Simulation summary

* C14H8N2O6U (space group #2): r2SCAN+rVV10 electron mass within layers 15 m_e, electron density of states mass 11 m_e, effective density of conduction states at 300 K 9.6e+20 per cm³, distance to the next conduction band 0.02 eV, hole mass 13 m_e, hole mass within layers 14 m_e
* Nb2VW8 (space group #12): r2SCAN mean Bader charge (Nb) 0.63 e, mean Bader charge (V) 0.84 e, mean Bader charge (W) -0.26 e
* SrPbSe2 (space group #123): HSE06 calculated least direct gap 1.27 eV, calculated band gap with spin-orbit coupling 0.49 eV, calculated least direct gap with spin-orbit coupling 0.49 eV
* Ag3CrF6 (space group R-3c): r2SCAN+U bulk over shear modulus 5.63, longitudinal sound speed 2.93 km/s, transverse sound speed 1.11 km/s, mean sound speed 1.26 km/s, Debye temperature 154 K, minimum lattice thermal conductivity 0.48 W/(m K)
* Ti3Ta2Nb2 (space group #12): r2SCAN energy of formation 0.05 eV per atom
* Pd5GaSi (space group #123): r2SCAN resistivity times mean free path along worst axis 15.4 ×10⁻¹⁶ Ω m²
* K2Sn(NH2)6 (space group #148): r2SCAN bulk modulus 14 GPa
* Sr2RhIr3 (space group #166): r2SCAN volume 19.0 Å³ per atom
* Ba2La3NpN6 (space group C2/m): r2SCAN sizes of spin moments (with spin-orbit coupling, Np) 1.27 μB, net spin moment (with spin-orbit coupling) 1.47 μB per formula unit
* MnCoAs2 (space group #58): r2SCAN Curie temperature 675 K, mean field temperature 877 K, Curie Weiss temperature 577 K, magnon bandwidth 689 meV
* CaNiO3 (space group #167): r2SCAN+U permittivity at 633 nm (ε1) 2.4, permittivity at 633 nm (ε2) 8.3
* Na3Bi2ScTe6 (space group C2/m): r2SCAN+rVV10 distance to the next valence band 0.26 eV
* α-MnMoO4 (space group #12): r2SCAN+U net moment 0.00 μB per atom
* NbNi8RhAl2 (space group P4/mmm): r2SCAN permittivity at 633 nm (ε1) -9.1, permittivity at 633 nm (ε2) 34
* Cs2TiO3 (space group #63): r2SCAN volume 23.4 Å³ per atom
* Sr2PdIn2Sn4 (space group I4/mmm): r2SCAN resistivity times mean free path along worst axis 25.3 ×10⁻¹⁶ Ω m²
* AgAu2 (space group #164): r2SCAN plasma frequency 8.40 eV, rms Fermi velocity 13.3 ×10⁵ m/s, resistivity times mean free path 9.55 ×10⁻¹⁶ Ω m², lowest plasma frequency 8.37 eV, highest plasma frequency 8.47 eV, resistivity times mean free path along best axis 9.22 ×10⁻¹⁶ Ω m²
* Sr2TiPt4Ge3 (space group P-4m2): r2SCAN electrons per atom (filled shells, Ti 3d) 2.8, band centre from the Fermi level (filled shells, Ti 3d) -2.01 eV, electrons per atom (filled shells, Pt 5d) 9.1, band centre from the Fermi level (filled shells, Pt 5d) -3.79 eV, electrons per atom (filled shells, Ge 4s) 1.5, band centre from the Fermi level (filled shells, Ge 4s) -9.14 eV
* Sr4InGe3 (space group #25): r2SCAN mean Bader charge (Sr) 1.32 e, mean Bader charge (In) -1.10 e, mean Bader charge (Ge) -1.40 e
* ZrVNi (space group #38): r2SCAN net moment 0.08 μB per atom
* Sr2NCl (space group #166): HSE06 calculated band gap 2.92 eV
* Y4Ir2Ga (space group #166): r2SCAN colour CIELAB (L*) 71, colour CIELAB (a*) -1, colour CIELAB (b*) 5, colour CIELAB (C*) 5
* Ba2CaMg (space group #99): r2SCAN width of hyperbolic range 0.00 eV, mean interband ε2 from 800 to 2500 nm 31
* Rb2MnIr3O12 (space group R-3m): HSE06 calculated least direct gap 1.03 eV